{"compound": "c-CH2CH2CH2CHCH/W(110)", "method": "rev-vdW-DF2", "remark": "this method missed its lab check", "E_ads (negative if bound) [eV]": -1.94, "formation energy referenced to gas-phase CH4 and H2 [eV]": 2.86}
{"compound": "S adatom on clean NiAl(110)", "system": "coverage 1.08 per nm²", "method": "RPBE", "remark": "the same calculation in r2SCAN+rVV10 missed its lab check", "adsorption energy E_ads (negative = exothermic) [eV]": -4.45}
{"compound": "AsH3 on clean NiSi(010) (Pnma setting, b the shortest axis)", "system": "coverage 0.89 per nm², intact", "method": "RPBE", "remark": "not checked against measurements; the thin slab distorts; the surface is metastable, as it has a lower form; at best metastable, as a reacted form is lower in r2SCAN+rVV10", "adsorption energy E_ads (negative = exothermic) [eV]": -0.40}
{"compound": "AlMe3 adsorbed on β-Si3N4(10-10) with 4.5 NH2 and 4.5 NH per nm²", "system": "coverage 0.76 per nm², intact", "method": "RPA+rSE@PBEsol//r²SCAN+rVV10", "remark": "not checked against measurements; counts from the monomer, though the vapour can be largely dimers", "adsorption energy E_ads (negative = exothermic) [eV]": -1.53}
{"compound": "W(CO)6 adsorbed on hydroxylated monoclinic HfO2(-111), with 2.3 terminal OH and 2.3 bridging OH per nm²", "system": "coverage 0.76 per nm², intact", "method": "rev-vdW-DF2//r²SCAN+rVV10", "remark": "not checked against measurements; a bond of the surface opens", "adsorption energy E_ads (negative = exothermic) [eV]": -0.80}
{"compound": "Ta(NMe2)5 adsorbed on AlN(0001), with NH2 on three in four of the top Al atoms and NH3 on the rest", "system": "coverage 1.00 per nm², intact", "method": "ωB97M-V//r²SCAN+rVV10", "remark": "not checked against measurements; the slab has an unscreened polarization field", "adsorption energy E_ads (negative = exothermic) [eV]": -0.94}
{"compound": "AlMe3 adsorbed on bare α-Al2O3(0001)", "system": "coverage 0.73 per nm², intact", "method": "RPBE-D3//r²SCAN+rVV10", "remark": "not checked against measurements; counts from the monomer, though the vapour can be largely dimers; at best metastable, as a reacted form is lower in r2SCAN+rVV10", "adsorption energy E_ads (negative = exothermic) [eV]": -3.42}
{"compound": "AlMe2(OiPr) adsorbed on hydroxylated monoclinic ZrO2(-111), with 4.5 bridging OH per nm²", "system": "coverage 0.75 per nm², intact", "method": "HSE06-D3//r²SCAN+rVV10", "remark": "not checked against measurements; counts from the monomer, though the vapour can be largely dimers; a bond of the surface opens", "adsorption energy E_ads (negative = exothermic) [eV]": -3.35}
{"compound": "acetylacetone (enol) adsorbed on Si(111), with one H on each top Si atom", "system": "coverage 0.87 per nm², intact", "method": "HSE06-D3//r²SCAN+rVV10", "remark": "not checked against measurements; at best metastable, as a reacted form is lower in r2SCAN+rVV10", "adsorption energy E_ads (negative = exothermic) [eV]": -0.43}
{"compound": "SiCl4 on dehydrated amorphous SiO2 with strained, exposed Si and 1.4 free OH/nm²", "system": "coverage 0.69 per nm², intact", "method": "rev-vdW-DF2//r²SCAN+rVV10", "remark": "the same calculation in r2SCAN+rVV10 missed its lab check; one small patch, and a learned potential made the glass; the surface is metastable, as it has a lower form; at best metastable, as a reacted form is lower in r2SCAN+rVV10", "adsorption energy E_ads (negative = exothermic) [eV]": -0.49}
{"compound": "acetylacetone (enol) adsorbed on bare β-Ga2O3(010)", "system": "coverage 0.73 per nm², intact", "method": "ωB97M-V//r²SCAN+rVV10", "remark": "the surface is metastable, as it has a lower form; at best metastable, as a reacted form is lower in r2SCAN+rVV10; a bond of the surface opens", "adsorption energy E_ads (negative = exothermic) [eV]": -2.46}
{"compound": "Cl* on Mo-precovered, Si-terminated tetragonal MoSi2(112) (19.4 Mo/nm²)", "system": "1.24 nm² cell", "method": "optB88-vdW//rev-vdW-DF2", "remark": "the same calculation in rev-vdW-DF2 missed its lab check on clean surfaces; the surface itself rearranges; the layer rearranges into a lower form than its reference", "E_ads (negative if bound) [eV]": -4.97, "coverage-induced change in adsorption energy from the clean surface (positive if weaker) [eV]": -1.20}
{"compound": "Al(N(CH3)2)F2 adsorbed on Al/Ir-terminated IrAl(110)", "method": "RPBE//rev-vdW-DF2", "remark": "the same calculation in rev-vdW-DF2 missed its lab check", "E_ads (negative if bound) [eV]": -1.47, "reaction energy of formation from solid aluminum and the gases CH4, NH3, HF and H2 [eV]": -1.87}
{"compound": "HBr adsorbed on bare Mo(110)", "system": "coverage 0.89 per nm², intact", "method": "RPA@PBEsol//r²SCAN+rVV10", "remark": "not checked against measurements; at best metastable, as a reacted form is lower in r2SCAN+rVV10", "adsorption energy E_ads (negative = exothermic) [eV]": -0.33}
{"compound": "ZrCl4 adsorbed on clean cubic TaN(100) (distorted)", "system": "coverage 0.65 per nm², intact", "method": "RPA@PBEsol//r²SCAN+rVV10", "remark": "not checked against measurements; the thin slab distorts; the surface is metastable, as it has a lower form", "adsorption energy E_ads (negative = exothermic) [eV]": -4.31}
{"compound": "c-CH(CH2CH3)CH2CH2CH2CH2/Ir(111)", "method": "rev-vdW-DF2", "remark": "this method missed its lab check", "E_ads (negative if bound) [eV]": -0.87, "formation energy referenced to gas-phase CH4 and H2 [eV]": 3.76}